DFT results

Si4C3Ge (P-43m), -0.5% biaxial strain in the (001) plane / DFT-r2SCAN / cell volume per atom: 13 A^3/atom
MgAl2O4 spinel (Fd-3m), -1.6% biaxial strain in the (111) plane / SCAN0 / calculated E_gap: 8.6 eV
RbK2ReO4 (I-4), +0.8% biaxial strain in the (001) plane / SevenNet-0 (machine-learned potential) (remark: without LO-TO splitting) / top zone-centre optical mode: 752 cm^-1
Pb3CdS2Se2 (R-3m) / DFT-HSE06 / a: 4.197 angstrom / lattice parameter c: 41.19 angstrom / density ρ: 7.579 g/cm³ / mean nearest-neighbour distance: 2.943 angstrom
LuIn3O4F4 (P1) / DFT (LDA) (remark: doubtful: it includes the strain energy of another functional's geometry) / InOF–LuOF mixing energy (P21/c endmembers as reference): 13.51 meV/atom
CsWBr6 (R-3m), +3% biaxial strain in the (0001) plane / SevenNet-l3i5 (machine-learned potential) / cell volume per atom: 40 A^3/atom
Au2SnS3 (Cc) / DFT-HSE06 / electron band mass: 0.52 m_e
K3HCl2 (P-3m1) / GAM / orientationally averaged effective hole mass (harmonic average): 4.939 m_e / Hill shear modulus: 9.09 GPa / isotropic Young's modulus in the Voigt–Reuss–Hill (VRH) scheme: 22.97 GPa / elastic tensor component C11: 26.65 GPa / elastic tensor component C12: 10.72 GPa
Co6Zn3SiGe2 (Cmmm) / MACE-MPA-0 (machine-learned potential) / compression modulus: 184 GPa
Hf3As4 (I-43d) / DFT-r2SCAN / cell volume per atom: 19 A^3/atom
HfZrNbTe6 (P3m1), +1.6% biaxial strain in the (0001) plane / rVV10 / lowest optical-branch frequency at the BZ center (negative for an imaginary mode): 20.29 cm^-1
GaBNAs (Amm2) / rev-vdW-DF2 (remark: without LO-TO splitting) / top zone-centre optical mode: 1346 cm^-1
β-PtO2 (Pnnm), -1.5% uniaxial strain along [001] / GLLB-SC / calculated min. direct gap: 1.388 eV
SrCuAsF (P4/nmm), +3.38% shear strain between [100] and [001] / vdW-DF2 / mean density of states in a window of roughly ±0.2 eV centred on EF: 0.487 states/eV per atom / elastic strain energy: 2.106 meV/atom / stress in shear: 0.983 GPa
PdPt7Si4 (I-42m) / MACE-MPA-0 (machine-learned potential) / elastic Debye temperature θD: 250.8 K
Ga3Al3P2As4 (P3m1) / DFT-PBEsol / cell volume per atom: 22 A^3/atom
RhCuAg3 (Cm) / MACE-MPA-0 (machine-learned potential) / compression modulus: 108 GPa
Pt2SeS (Fmmm), -0.75% uniaxial strain along [100] / DFT-HSE06 / calculated min. direct gap: 1.462 eV / elastic strain energy: 0.525 meV/atom / σ_uniaxial (tensile > 0): -1.116 GPa
CaAu2P4 (I4/mmm) / vdW-DF3-opt1 / mean density of states in a window of roughly ±0.2 eV centred on EF: 0.349 states/eV per atom
ZrNb2ReS8 (P3m1), +1.6% biaxial strain in the (0001) plane, other dimensions held / rVV10 / spin polarisation in the vicinity of the Fermi level: -9.29 % / max. atomic spin moment ms: 0.362 μB / elastic strain energy: 7.083 meV/atom / half-trace of the in-plane stress tensor (compression negative): 3.374 GPa
In6P5As (Pmm2) / DFT (LDA) / calculated E_gap: 0.4 eV
Si2GeS6 (Fdd2) / GAM / GeS2–SiS2 mixing energy (Fdd2 endmembers as reference): -1.311 meV/atom
SbRhF6 (R-3) / WC / calculated min. direct gap: 1.405 eV
NiAl (Amm2), on the lattice of AgAl / MGGAC / calculated E_gap: 0.0 eV [experiment: unstrained NiAl (CsCl structure, Pm-3m): band gap = 0 eV (metallic, no gap)]